formula, space group, case, method, remark, result
Fe4Pt3Pd2(001) surface, C2/m, 15.3 Å thin film, vdW-DF-C09, -, net magnetic moment 1.58 μB/atom
Ti5O9, P-1, "indium on the titanium site (In(Ti)) (site 1 of 6), 1/10 substitution", r2SCAN+rVV10, -, density of states within about 0.4 eV of the Fermi level 0.336 states/eV per atom; spin polarisation near the Fermi level 59.88 %; net spin moment of the cell 3 μB; largest spin moment on one atom 0.430 μB
BaTiV2O8, C2/m, "neutral Ba vacancy, 48-atom cell", r2SCAN, -, mean outward shift of the defect site's first shell of neighbours 0.081 Å; largest shift of a host atom 0.363 Å
Cr2O3, -, "(010) film, ~8 Å thick", HSE06, not the ground state, electron affinity 2.78 eV
TiAl2, I41/amd, -, r2SCAN+rVV10+SOC, -, density of states within about 0.4 eV of the Fermi level 0.416 states/eV per atom
CrZrTaC3(010) surface, Imm2, 8.9 Å thin film, WC, -, work function 3.87 eV
BaRuV2O8(10-10) surface, P-3m1, 4.8 Å thin film, HSE06, -, theoretical band gap 1.31 eV
K2P2O5F2, C2/c, "antimony on the phosphorus site (Sb(P)), 1/8 substitution", LDA, -, theoretical widest gap near the Fermi level 3.206 eV; theoretical gap between filled and empty levels 3.206 eV
Nb3Ru5B2, P4/mbm, "neutral O interstitial, 40-atom cell, from the pure elements", MACE-MPA-0 (machine-learned potential), -, formation energy -0.91 eV
Ba2Au3InGa4, P-4m2, "neutral Ga-on-Au antisite (4-fold site), 30-atom cell, from the pure elements", r2SCAN, -, formation energy 0.19 eV
Sc8Fe3RuPd4, I4/mmm, -, WC, -, theoretical band gap 0.00 eV
CdHg2Zn2Se5, I-4m2, -, HSE06, -, theoretical band gap 0.92 eV
LaCrF6, Fm-3m, -, HSE06, -, largest spin moment on one atom 2.582 μB
HfB(100) surface, Cmcm, 10.5 Å thin film, r2SCAN+SOC, -, density of states within about 0.2 eV of the Fermi level 0.407 states/eV per atom
Hf2NbMo3, R-3m, "tungsten on the hafnium site (W(Hf)), 1/8 substitution", PBEsol, -, density of states within about 0.4 eV of the Fermi level 0.618 states/eV per atom
Hf2FeIn, P4/mmm, -, PBEsol, doubtful, mean Fermi velocity 2.271 10⁵ m/s
HfPd2P2(11-20) surface, P-3m1, 3.9 Å thin film, HSE06, -, work function 4.86 eV
BaTeSe2, C2/c, "neutral missing selenium atom (V(Se)), supercell of 32 atoms", HSE06, -, theoretical widest gap near the Fermi level 1.130 eV; theoretical gap between filled and empty levels 1.130 eV
Cu3PSe4, I-42m, "Sn substituting for P, 1 in 5", r2SCAN, -, lattice constant a 5.519 Å; lattice constant c 10.94 Å; mean distance from the doped site to its 4 nearest neighbours 2.556 Å; change in volume per atom 1.873 %
W2Mo2S5Te3, P3m1, "neutral missing tellurium atom (V(Te)) (site 1 of 3), relative to the pure elements, supercell of 48 atoms", MS1, doubtful: it includes the strain energy of another functional's geometry, formation energy 1.86 eV
GaI2, C2, "(100) surface, 12.4 Å film", PET-OMat-S (machine-learned potential), -, surface energy 0.03 J/m2
CaC2-type YC2(001) surface, -, 6.1 Å thin film, HSE06, doubtful: it includes the strain energy of another functional's geometry, surface energy 1.07 J/m2
Rh2S3(010) surface, Pbcn, 6.0 Å thin film, HSE06, doubtful: it includes the strain energy of another functional's geometry, surface energy 1.24 J/m2
CaAuF4, I4/mcm, "neutral F vacancy, 24-atom cell, from the pure elements", PET-MAD-S 1.6 (machine-learned potential), -, formation energy 2.50 eV
La3Pd2CuAl3, P31m, "zirconium on the lanthanum site (Zr(La)), 1/9 substitution", r2SCAN, doubtful: it includes the strain energy of another functional's geometry, substitution energy 0.58 eV
SrSbO2Cl(110) surface, P21/m, 10.5 Å thin film, HISS, -, theoretical band gap 4.72 eV
V4C2PS, P-6m2, "boron on the carbon site (B(C)), 1/8 substitution", r2SCAN, -, density of states within about 0.4 eV of the Fermi level 0.556 states/eV per atom
RuCu2Al3, P4/mmm, "neutral missing ruthenium atom (V(Ru)), supercell of 24 atoms", optB88-vdW, doubtful, density of states within about 0.4 eV of the Fermi level 0.282 states/eV per atom
YNi4As2, P42/mnm, "neutral Y vacancy, 28-atom cell", r2SCAN, -, mean outward shift of the defect site's first shell of neighbours -0.034 Å; largest shift of a host atom 0.193 Å
LaRh6Ge3As, P-6m2, "Bi substituting for Ge, 1 in 9", r2SCAN, -, lattice constant a 7.222 Å; lattice constant c 3.922 Å; mean distance from the doped site to its 6 nearest neighbours 2.678 Å; change in volume per atom 2.229 %
Zr2V3Mn, R-3m, "niobium on the zirconium site (Nb(Zr)), 1/8 substitution", r2SCAN+rVV10+SOC, -, density of states within about 0.4 eV of the Fermi level 0.990 states/eV per atom
double perovskite Ba2CdReO6, -, "lutetium on the barium site (Lu(Ba)), 1/8 substitution", r2SCAN, -, lattice constant a 8.291 Å; mean distance from the doped site to its 12 nearest neighbours 2.765 Å; change in volume per atom -1.698 %